Calculated properties

1. Mn/graphene (single adatom) at 3% biaxial tension: rev-vdW-DF2 (remark: the same calculation in r2SCAN+rVV10 missed its lab check on metal adatoms; a closer site of lower spin may have been missed) adsorption energy from the free atom (negative if bound) -0.394 eV
2. a single Fe adatom on TiN(111), with a full layer of NH in the places of the next N: rev-vdW-DF2 (remark: the same calculation in r2SCAN+rVV10 missed its lab check on metal adatoms; an idealized termination) adsorption energy from the free atom (negative if bound) -3.270 eV